According to transition-state theory with Eckart tunneling on PBE0-D3(BJ)//ωB97X-D3(BJ), the gas-phase reaction MoO2Br2 + Si(OH)2(OSiH3)2 → MoO2(OSi(OH)(OSiH3)2)Br + HBr (second reactant: a molecular model of a geminal silanol; surface modeled: silica) (remark: not checked against measurements; another of the model's groups binds in the highest saddle, which may lie too low) has a log10 of the rate constant in cm³ molecule⁻¹ s⁻¹ (100 °C, high-pressure limit) of -21.3, a log10 of the rate constant in cm³ molecule⁻¹ s⁻¹ (200 °C, high-pressure limit) of -20.4, a log10 of the rate constant in cm³ molecule⁻¹ s⁻¹ (300 °C, high-pressure limit) of -19.8 and a log10 of the rate constant in cm³ molecule⁻¹ s⁻¹ (400 °C, high-pressure limit) of -19.3.

According to DFT (r2SCAN), an O atom (neighbours Ga at 1.85 Å (which has 3 O), Ga at 1.93 Å (4 O), Ga at 2.04 Å (5 O); 2.67 Å from the defect) at an O vacancy (charge +1; the missing O was bonded to 3 Ga; nearest metals Ga at 1.7 Å, Ga at 1.8 Å, Ga at 2.3 Å, Ga at 2.7 Å and Ga at 3.4 Å) in amorphous In-Ga oxide (In:Ga = 1:5) (remark: a learned potential made the glass; the structure isn't a minimum in HSE06; this form is never the stable one in HSE06) has a net s spin on the atom (in its PAW sphere) of 0.007 electrons and a net p spin on the atom (in its PAW sphere) of 0.080 electrons.

At the HSE06-D3(BJ)//r²SCAN+rVV10 level, the reaction O-[C3H9Si]* + SiH2(NEt2)2 → O-SiH2(NEt2)* + [C3H9Si]NEt2 (SiH2(NEt2)2 = bis(diethylamino)silane) at a full inhibitor layer of (dimethylamino)trimethylsilane (bound by SiMe3(NMe2) + H* → SiC3H9* + C2H7N; 0.7 per nm²) on methylated amorphous SiO2 (a model of SiOCH), with 2.8 Si-CH3 and 1.4 OH per nm² (1.45 nm² cell) (remark: not checked against measurements; one patch of a glass that a learned potential made; the slab may have a lower form) shows a reaction energy (from the separated reactants to the adsorbed products) of -0.61 eV and a reaction energy (from the separated reactants to the separated products) of 0.10 eV.

At the PBE0-D3(BJ) level, the gas-phase reaction GeCl4(OMe2) → GeCl4 + Me2O (remark: a ligand is only loosely held) shows a Ge-O distance to the leaving ligand in the reactant of 3.304 Å, a total Wiberg-Mayer bond order to the leaving ligand of 0.00, a Bader charge on the leaving ligand in the reactant of 0.00 e and an electronic dissociation energy to unrelaxed fragments of 20 kJ/mol.

At the DFT (r2SCAN) level, the Rh vacancy on Rh-terminated Pnma Rh2Si(100) (unreconstructed surface, lowest-energy termination) (remark: not checked against measurements; a lower form of the defect may exist) shows a Vineyard attempt frequency (along [010]) of 0.28 THz and a magnitude of the saddle's imaginary frequency (along [010]) of 0.7 THz.

According to r²SCAN+rVV10//PBE0-D3(BJ), the gas-phase reaction TaI4 → TaI3 + I (remark: not checked against measurements) has a reaction enthalpy at 298 K of 305.3 kJ/mol.

At the r²SCAN-D4//ωB97X-D3(BJ) level, gaseous AlCl3(NHMe2) (name: trichloro(dimethylamine)aluminium) (remark: not checked against measurements; the ion is at best metastable) shows an anion vertical detachment energy of 1.66 eV.

At the r²SCAN+rVV10 level, titanium-doped ZrO2 in the polar Pca2_1 phase, Ti on 25% of cation sites (fully relaxed, single Zr24Ti8O64 SQS) (remark: not checked against measurements) shows a mean optical permittivity of 5.38.

According to a collision-limit estimate on ωB97M(2)//PBE0-D3(BJ), the gas-phase reaction MoCl5(NiPr2) → MoCl5 + NiPr2 (remark: not checked against measurements) has a log10 of an upper bound on the high-pressure rate constant in s⁻¹ (200 °C) of 5.9, a log10 of an upper bound on the high-pressure rate constant in s⁻¹ (300 °C) of 8.4 and a log10 of an upper bound on the high-pressure rate constant in s⁻¹ (400 °C) of 10.2.

At the rev-vdW-DF2//r²SCAN+rVV10 level, acetylacetone (enol) adsorbed on bare bixbyite In2O3(111) (coverage 0.56 per nm², reacted: split into C5H7O2 (on In) and H (on O), 1 O-H bond opened) (remark: other products may be lower) shows a reactive adsorption energy from the gas (negative if exothermic) of -2.08 eV.

According to PBE0-D3(BJ)//ωB97X-D3(BJ), the dissociation of Mo(O)H into MoO and H in the gas phase (remark: not checked against measurements) has a bond dissociation energy at 0 K of 2.83 eV.

According to rev-vdW-DF2, Ni substituting for one Rh atom 2.2 Å beneath the stepped Rh(211) surface (remark: this method missed its lab check on pure metals) has a substitution energy (Ni taken from ferromagnetic solid Ni, Rh returned to solid Rh) of 0.06 eV and a segregation energy (from the like site 4.5 Å deep, negative if this site is favored) of -0.16 eV.

According to ωB97M-V without VV10//ωB97X-D3(BJ), gaseous SnMe3(CH2SiMe3) (name: trimethyl(trimethylsilylmethyl)tin) (remark: not checked against measurements) has a mean static electronic polarizability of 22.8 Å³.

According to PBE0-D3(BJ)//ωB97X-D3(BJ), F⁺ fragment ion production via e⁻ + RhF(CO)3 → Rh(CO)3 + F⁺ + 2e⁻ in the gas phase (remark: not checked against measurements) has a thermochemical threshold energy at 0 K of 21.57 eV.

At the scalar-relativistic MP2 level, a free pair of neutral aluminum and strontium atoms (lowest state found, E(AB) − E(A) − E(B)) (remark: not checked against measurements) shows an interaction energy (1.2 Å apart) of 53.28 eV, an interaction energy (1.3 Å apart) of 37.28 eV, an interaction energy (1.4 Å apart) of 26.20 eV, an interaction energy (1.5 Å apart) of 18.72 eV, an interaction energy (1.6 Å apart) of 13.66 eV and an interaction energy (1.8 Å apart) of 7.748 eV.

At the HSE06 ΔSCF on r²SCAN geometries level, an O atom (of a hydroxyl; neighbours Zn at 2.13 Å (which has 5 O), In at 2.21 Å (5 O), In at 2.49 Å (6 O); H at 0.970 Å; 0.97 Å from the defect) at interstitial H (charge +1; as a hydroxyl; nearest metals Zn at 2.4 Å, Zn at 2.5 Å, In at 2.6 Å, In at 2.8 Å and Ga at 3.3 Å) in amorphous InGaZnO4 generated with a cooling rate of 3 K/ps (remark: a learned potential made the glass; without the cell's charged background, about 0.2 eV higher per unit of positive charge) shows a core-level O 1s binding-energy shift (relative to its element's mean in the defect-free film) of 1.58 eV.

According to optB88-vdW//r²SCAN+rVV10, the reaction HfCp(OMe)3 → Hf(C5H5)(OMe)2* + OMe* (HfCp(OMe)3 = (cyclopentadienyl)trimethoxohafnium) at a full inhibitor layer of acetic acid (bound by AcOH → C2H3O2* + ½ H2; 7.6 per nm²), less one molecule per cell, on bare Ru(0001) (1.57 nm² cell) (remark: not checked against measurements; an unconfirmed saddle; the inhibitors move aside, over an unknown barrier) has a transition-state energy (relative to the separated reactants) of 1.10 eV, an activation barrier (from the adsorbed state) of 2.07 eV and a shift of the transition-state energy by the inhibitor (inhibited less uninhibited surface, each at its best site) of 3.03 eV.

According to HSE06 (partly with r²SCAN force constants) + T-matrix and Boltzmann transport, C-site N in 3C-silicon carbide (1×10²⁰ cm⁻³ of defects in the +1 charge state, neglecting phonon-carrier scattering) (remark: the same calculation in r2SCAN missed its lab check on dopants that give free carriers; the defect's scattering is probably a little low; the change in the bonds probably reaches beyond the atoms calculated) has a lattice thermal conductivity at 300 K (free paths limited by boundaries to 20 nm) of 38.3 W/(m K), a lattice thermal conductivity at 300 K (free paths limited by boundaries to 100 nm) of 116 W/(m K) and a lattice thermal conductivity at 300 K (free paths limited by boundaries to 1000 nm) of 288 W/(m K).

According to hybrid DFT (HSE06), Ge-site Co in GeSi3 (space group P-4m2) (ordered alloy) (remark: this method missed its lab check) has a highest stable charge of 0.00 e and a lowest stable charge of -1 e.

At the ωB97X-D3(BJ) level, the gas-phase reaction MoCl5 + SiH3NHSiH3 → Mo(N(SiH3)2)Cl4 + HCl (second reactant: a molecular model of an imide bridge; surface modeled: silicon nitride) shows a Mo-N distance (new bond in the first product) of 1.82 Å, a Mo-N Mayer bond order (new bond in the first product) of 1.27, a Hirshfeld charge on the Mo in the first product of 0.70 e, a H-Cl distance (new bond in the second product) of 1.28 Å and a H-Cl Mayer bond order (new bond in the second product) of 0.99.

At the r²SCAN+rVV10 level, (3-aminopropyl)triethoxysilane adsorbed on bare RuO2(110) (coverage 0.85 per nm², intact) (remark: the slab's magnetism is unchecked; the slab's magnetism is probably much exaggerated; at best metastable, as a reacted form is lower in r2SCAN+rVV10) shows a shortest bond from adsorbate C to surface Ru of 2.57 Å, a shortest bond from adsorbate O to surface Ru of 2.25 Å, a shortest bond from adsorbate N to surface Ru of 2.16 Å, a shortest bond from adsorbate H to surface Ru of 2.06 Å, a shortest hydrogen bond (N-H···O, from the adsorbate's H to the acceptor) of 2.10 Å and a largest change in Si-O bond length on adsorption of 0.069 Å.

According to DFT (r2SCAN), tetragonal Ni3Ta (remark: not checked against measurements) has an electron-phonon coupling constant λ of 0.159, a transport electron-phonon coupling constant λ_tr (along a) of 0.165, a transport electron-phonon coupling constant λ_tr (along c) of 0.173 and a logarithmic average phonon energy ω_log of 19.7 meV.

At the LC-ωPBE-D3(BJ)/SMD//B3LYP-D4 level, the aqueous-phase oxidation of Ga(OH)2(H2O)-AsH2 (a model cluster for GaAs) with H2O2 at the Ga-As bond (no additional explicit water molecules, 1 M etchant, stepwise oxidation) (remark: this method missed its lab check; the change with temperature is unreliable; B3LYP-D4 and ωB97M-V disagree, so the saddle may be misplaced; the metal has fewer neighbors than in many solids, so may react far more easily than its film; the metal may hold too few waters; ωB97M-V's barriers on metals are below measured ones) shows a log10 of the Eyring rate per bond in s⁻¹ (80 °C, 1 mol/L of etchant) of -10.0.

According to transition-state theory on r²SCAN+rVV10 (no better than guessing on published processes), the initial uptake of tricarbonyl(trimethylenemethane)ruthenium after the inhibitor 3-hexyne (100 Pa; a full layer wherever it stays) on clean Co(0001) vs. amorphous SiO2 with 4.1 OH/nm² (precursor partial pressure 10 Pa) (remark: this method missed its lab check on sticking probabilities; first steps on ideal surfaces, not a film's selectivity; one patch of a glass that a learned potential made; the limits are for a further step that takes 1 s or no time; the reference surface relaxed to a lower form; the slab has a lower form; this approach missed its lab check on selectivity; uptake on Co(0001) is rough) has a lower limit of log10 of the uptake rate on Co(0001) over that on SiO2 (250 °C) of -17.1, a lower limit of log10 of the uptake rate on Co(0001) over that on SiO2 (350 °C) of -14.5, a upper limit of log10 of the uptake rate on Co(0001) over that on SiO2 (250 °C) of -15.6 and a upper limit of log10 of the uptake rate on Co(0001) over that on SiO2 (350 °C) of -11.2.